Simulation summary

## tetragonal NaHgPS₄ in I4̄
r²SCAN+rVV10 results
VB1–VB2 splitting: 0.24 eV

## YAlSi in P-6m2
r2SCAN results
absorptive part of the interband relative permittivity at 3 eV: 12
absorptive part of the interband relative permittivity at 5 eV: 9.2

## orthorhombic C₅H₄N₂O₂ in Pnma
r²SCAN+rVV10 results
E_form: -0.28 eV atom⁻¹

## trigonal Cs₃BaPb₂F₉ in P3̄m1
r2SCAN results
VB1–VB2 splitting: 1.82 eV

## orthorhombic BaCe₂MnN₄ in Cmcm
r²SCAN shifted to the HSE06 gap results
real part of the refractive index for E ∥ a at 589 nm: 3.53
index of refraction along b at a wavelength of 589 nm: 3.64
c-axis refractive index at 589 nm: 3.66

## triclinic BiFe₂Si₂O₉ in P1
r²SCAN+U+rVV10 results
average electron effective mass: 8.50 m0

## hexagonal LaAgGa in P6̄m2
r2SCAN results
400–700 nm absorption cross section per volume of a sphere in water in the small-particle limit: 21 μm²/μm³
700–1350 nm absorption cross section per volume of a sphere in water in the small-particle limit: 4.8 μm²/μm³

## monoclinic LiSAF in P2₁/c
r2SCAN results
formation energy relative to the convex hull: 10 meV per atom
cohesive energy: 5.22 eV atom⁻¹
volumetric mass density: 3.65 g/cm3
expt.: LiSrAlF6 (trigonal, P-31c): density = 3.45 g/cm³ (300 K)